DFT results

[r²SCAN+rVV10] t-PbZr0.5Ti0.5O3(001) (space group P4mm) between Ni-terminated NiAl(001) electrodes in short circuit, 16 cation planes thick, ending in (Zr,Ti)O2 below and PbO above, ordered alloy, CsCl-type NiAl strained to fit the film, abrupt single-domain model, polarized away from the top interface, at the interface that the polarization points away from (remark: not checked against measurements): areal density of contacts from the film's O to the electrode's Ni = 6.3 per nm², shortest length of contacts from the film's O to the electrode's Ni = 1.83 Å, mean length of contacts from the film's O to the electrode's Ni = 1.85 Å, areal density of contacts from the film's Pb to the electrode's Ni = 6.3 per nm², shortest length of contacts from the film's Pb to the electrode's Ni = 2.54 Å, mean length of contacts from the film's Pb to the electrode's Ni = 2.54 Å